Calculated properties

When the (11-20) hexagonal LaPdP surface (space group P63/mmc, No. 194) (6.3 Å slab) is calculated with SG4 (remark: doubtful: it includes the strain energy of another functional's geometry), the specific surface energy is 1.43 J/m2.